Calculated properties

Task: estimate the r2SCAN+U+rVV10 result for CsMgMnCl6 (C2).
Answer: electron effective mass m* 8.70 m_0

Task: estimate the r2SCAN+rVV10 result for Hg3Se2Cl2 (I213).
Answer: electron effective mass m* 0.32 m_0

Q: What does r2SCAN+rVV10 give for monoclinic CaPRbS4 (P21/m, No. 11)?
A: The electron effective mass m* is 0.85 m_0.

Task: estimate the r2SCAN result for EuBi2O4I (P4/mmm).
Answer: electron effective mass m* 19.00 m_0